Computed values

compound; space group; case; functional; remark; result
Bi2Si3O9; P63/m; at 4 GPa; DD-RSH-CAM; -; computed band gap 6.35 eV
Pt8V; I4/mmm, tetragonal; -; PET-OMat-S (machine-learned potential); -; energy of formation -0.28 eV/atom
InKI3; R-3, rhombohedral; -; DFT (PBEsol); -; "elastic constant C13 12.14 GPa; elastic constant C33 16.85 GPa; elastic constant C44 6.50 GPa; Poisson's ratio (Hill average) 0.357; longitudinal speed of sound in a polycrystal 2.216 km/s; transverse speed of sound in a polycrystal 1.044 km/s"
TlCaNaSi; F-43m, cubic; -; r2SCAN meta-GGA; -; volume 24.7 Å³/atom
InAuGeS4; I-4, tetragonal; keeping the AgInGeS4 lattice; HSE06 hybrid DFT; -; "mean distance to the nearest neighbour 2.307 Å; mean distance from the Au site to its 4 nearest neighbours 2.531 Å"
AlCr2ScO6; R3, rhombohedral; under uniaxial strain of -0.8% in the [0001] direction; PBEsol+DMFT; -; "largest lasting moment of a d shell in the paramagnet 2.912 μB; largest instantaneous moment of a d shell 3.056 μB"
W3Ta5; Im-3m, cubic; -; r2SCAN meta-GGA; -; energy of formation -0.06 eV/atom
TiRe3S4Te4; R3m, rhombohedral; -; MACE-MPA-0 (machine-learned potential); -; energy of formation -0.54 eV/atom
CdSnO2; P2_1/m, monoclinic; -; DFT (PBEsol); -; hole mass (harmonic mean over directions) 0.851 m_e
Ga2NiCo; Pm, monoclinic; -; DFT (PBEsol); -; "density 8.783 g/cm³; mean distance to the nearest neighbour 2.350 Å; lattice constant a 2.684 Å; lattice constant b 3.955 Å; lattice constant c 4.767 Å; β of the conventional cell 106.1 °"
TiWSi2C4; P3m1, trigonal; P3m1-ordered, unlike-pair fraction 30%; HSE06 hybrid DFT; doubtful: the average over energy may be far from the value at the Fermi level itself, and can even change the other way; density of states within about 0.4 eV of the Fermi level 0.232 states/eV per atom
Cu3Ag4; I4/mmm, tetragonal; -; HSE06 hybrid DFT; -; volume 15.3 Å³/atom